DFT results

1. double perovskite Cs2NaBiCl6, neutral native Bi interstitial, 30-atom cell: SCAN+rVV10 (remark: doubtful) net spin moment of the cell 0.334 μB, largest spin moment on one atom 0.070 μB
2. NbPO5 [P4/nmm], Sn-for-Nb substitution, 1 in 4: revTPSS net spin moment of the cell 1 μB, largest spin moment on one atom 0.551 μB
3. MnB2TiO6 [R-3], Al-for-B substitution, 25% Al: r2SCAN+rVV10 net spin moment of the cell 10 μB, largest spin moment on one atom 4.405 μB
4. SrSiO3 [P-1], Fe-for-Si substitution (site 3 of 3), 1 in 6: r2SCAN net spin moment of the cell 4 μB, largest spin moment on one atom 2.984 μB